DFT results

Calculations on a platinum atom occupying a titanium lattice site in tetragonal SrTiO$_{3}$ (spin-polarized, total moment 1 μB at charge state +1 and 0 μB at charge state 0) with DFT-r2SCAN (remark: depends on the cell's size; may include a distortion of the host itself; from an extrapolated curve; such barriers missed their lab check, and real ones can be far lower) yield an electron capture barrier from Marcus theory (initial charge state +1) of 0.77 eV, a classical activation energy for hole capture at charge 0, from the CC diagram of 0.08 eV and an activation barrier for capture of a hole at charge 0, Marcus model of 0.08 eV.

Calculations on Li on Ga's site next to interstitial H in beta-Ga2O3 in C2/m (on the Ga site with 4 O neighbours at a mean 1.84 Å, net spin 2 μB at charge +1 and 1 μB at charge 0) with HISS (remark: the host also self-traps holes; such barriers missed their lab check, and real ones can be far lower) yield an activation barrier for capture of a hole at charge 0, Marcus model of 0.01 eV.

Calculations on Mn on Ga's site next to a vacancy of N in wurtzite GaN in P63mc (net spin 3 μB at charge +2 and 4 μB at charge +1) with DFT-HSE06 (remark: such barriers missed their lab check, and real ones can be far lower) yield an electron capture barrier from Marcus theory (initial charge state +2) of 1.24 eV, a classical activation energy for hole capture at charge +1, from the CC diagram of 0.00 eV and an activation barrier for capture of a hole at charge +1, Marcus model of 0.00 eV.

With DFT-HSE06, we obtain for a vacancy of W in 2H-WS2 in P63/mmc (net spin 0 μB at charge 0 and 1 μB at charge -1) (remark: the carrier changes its orbital on the way; such barriers missed their lab check, and real ones can be far lower) an activation barrier for capture of a hole at charge -1, Marcus model of 0.07 eV.

With DFT-r2SCAN, we obtain for a niobium atom occupying a magnesium lattice site in MgO in Fm$\bar{3}$m (spin-polarized, total moment 0 μB at charge state +3 and 1 μB at charge state +2) (remark: such barriers missed their lab check, and real ones can be far lower) an electron capture barrier from Marcus theory (initial charge state +3) of 1.32 eV, a classical activation energy for hole capture at charge +2, from the CC diagram of 0.14 eV and an activation barrier for capture of a hole at charge +2, Marcus model of 0.13 eV.

Calculations on a titanium atom occupying a silicon lattice site paired with a magnesium atom occupying a silicon lattice site in 4H-SiC (Si(k) and Si(k) sites, total magnetization 2 μ_B (q = 0) and 1 μ_B (q = -1)) with DD-r2SCAN (remark: the spin is unsure; such barriers missed their lab check, and real ones can be far lower) yield an activation barrier for capture of a hole at charge -1, Marcus model of 0.15 eV.

With DFT-HSE06, we obtain for a chlorine atom occupying an oxygen lattice site in cubic Y$_{2}$O$_{3}$ in Ia$\bar{3}$ (spin-polarized, total moment 1 μB at charge state 0 and 2 μB at charge state -1) (remark: the carrier changes its orbital on the way; from an extrapolated curve; such barriers missed their lab check, and real ones can be far lower) an electron capture barrier from Marcus theory (initial charge state 0) of 0.11 eV.

With DD-r2SCAN, we obtain for a germanium monovacancy paired with a phosphorus atom occupying a germanium lattice site in zinc blende Si$_{0.5}$Ge$_{0.5}$ in F$\bar{4}$3m (ordered alloy, total magnetic moment 0 μB for q = +1 and 1 μB for q = 0, metastable configuration for q = 0) (remark: the same atoms are lower as another defect; such barriers missed their lab check, and real ones can be far lower) an electron capture barrier from Marcus theory (initial charge state +1) of 1.21 eV, a classical activation energy for hole capture at charge 0, from the CC diagram of 0.00 eV and an activation barrier for capture of a hole at charge 0, Marcus model of 0.00 eV.

With DFT-r2SCAN, we obtain for Bi on Si's site next to Se on Si's site in diamond cubic Si in Fd-3m (net spin 0 μB at charge +1 and 1 μB at charge 0) (remark: it has rearranged away from the named sites; such barriers missed their lab check, and real ones can be far lower) an electron capture barrier from Marcus theory (initial charge state +1) of 0.04 eV and an activation barrier for capture of a hole at charge 0, Marcus model of 2.41 eV.

With HISS, we obtain for interstitial O in wurtzite AlN in P63mc (net spin 1 μB at charge +1 and 0 μB at charge 0) (remark: the same atoms are lower as another defect; other motions may carry the capture; such barriers missed their lab check, and real ones can be far lower) an electron capture barrier from Marcus theory (initial charge state +1) of 2.05 eV.

With DD-r2SCAN, we obtain for a zinc atom occupying a hafnium lattice site in hafnon (HfSiO$_{4}$) (spin-polarized, total moment 1 μB at charge state -1 and 0 μB at charge state -2) (remark: one charge is never the lowest (negative U); the carrier changes its orbital on the way; such barriers missed their lab check, and real ones can be far lower) an activation barrier for capture of a hole at charge -2, Marcus model of 0.05 eV.

With DD-r2SCAN, we obtain for Ga on In's site next to a vacancy of In in bixbyite In2O3 in Ia-3 (on the In site with 6 O neighbours at a mean 2.18 Å and the In site with 6 O neighbours at a mean 2.19 Å, net spin 1 μB at charge -2 and 0 μB at charge -3, in a metastable form at charge -2) (remark: one charge is never the lowest (negative U); the host also self-traps holes; such barriers missed their lab check, and real ones can be far lower) an activation barrier for capture of a hole at charge -3, Marcus model of 0.26 eV.

Calculations on a cobalt atom occupying a lanthanum lattice site in hexagonal La$_{2}$O$_{3}$ in P$\bar{3}$m1 (spin-polarized, total moment 2 μB at charge state -2 and 1 μB at charge state -3) with DFT-r2SCAN (remark: it has rearranged away from the named sites; a real capture probably passes through an excited state; from an extrapolated curve; such barriers missed their lab check, and real ones can be far lower) yield an electron capture barrier from Marcus theory (initial charge state -2) of 0.19 eV.

Calculations on a zinc atom occupying a boron lattice site in c-BN (spin-polarized, total moment 2 μB at charge state +1 and 1 μB at charge state 0) with DD-r2SCAN (remark: such barriers missed their lab check, and real ones can be far lower) yield an activation barrier for capture of a hole at charge 0, Marcus model of 0.00 eV.

With HISS, we obtain for an interstitial hydrogen atom paired with an indium monovacancy in InGaZnO$_{4}$ in P2/m (with an ordered cation distribution, In sublattice site surrounded by 6 O at 2.19 Å on average, net spin moment 2 μB when the charge is +2 and 1 μB when it is +1) (remark: the same atoms are lower as another defect; one vibration describes it poorly; from an extrapolated curve; such barriers missed their lab check, and real ones can be far lower) an activation barrier for capture of a hole at charge +1, Marcus model of 0.09 eV.

Calculations on an interstitial hydrogen atom paired with a silicon-on-nitrogen antisite defect in beta-Si$_{3}$N$_{4}$ (3-fold Si-coordinated N site, mean distance 1.74 Å, total magnetic moment 0 μB for q = +2 and 1 μB for q = +1, metastable configuration for q = +2) with DFT-r2SCAN (remark: one charge is never the lowest (negative U); the pair isn't bound at some charges; such barriers missed their lab check, and real ones can be far lower) yield an electron capture barrier from Marcus theory (initial charge state +2) of 1.30 eV, a classical activation energy for hole capture at charge +1, from the CC diagram of 0.05 eV and an activation barrier for capture of a hole at charge +1, Marcus model of 0.06 eV.

With DFT-r2SCAN, we obtain for an oxygen monovacancy paired with a germanium atom occupying an aluminum lattice site in alpha-Al$_{2}$O$_{3}$ (μ$_{tot}$(q = +3) = 0 μB, μ$_{tot}$(q = +2) = 1 μB, q = +2 in a metastable atomic configuration) (remark: one charge is never the lowest (negative U); the pair isn't bound at some charges; such barriers missed their lab check, and real ones can be far lower) an electron capture barrier from Marcus theory (initial charge state +3) of 2.12 eV, a classical activation energy for hole capture at charge +2, from the CC diagram of 0.03 eV and an activation barrier for capture of a hole at charge +2, Marcus model of 0.02 eV.